Crystal & System & Functional & Remark & Si 2p3/2 core ionization energy (relative to the vacuum level of the surface with no adsorbate, calibrated using one experimental peak) [eV] & XPS chemical shift of Si 2p3/2 from the substrate component [eV] \\
\hline
Si(100)-(2×1):H with H–Si–Si–H dimers & surface Si atom (bonded to Si, and to 2 F and N of the adsorbate; 1.2 Å above the adsorbate-free surface's top heavy atom) beside reacted NF3 (split into FN (on Si) and 2 × F (on Si)), 0.85 nm⁻² coverage & PBEsol ΔSCF on r2SCAN+rVV10 geometries & other products may be lower & 106.73 & 2.74 \\